Pd5Pt3Si [Imm2, No. 44] was studied in PET-MAD-S 1.6 (machine-learned potential) (remark: doubtful: the cell and its end members may not have kept one structure), where its alloy formation enthalpy from the I4/mmm parent compounds Pd8Si and Pt8Si equals -31.98 meV per atom.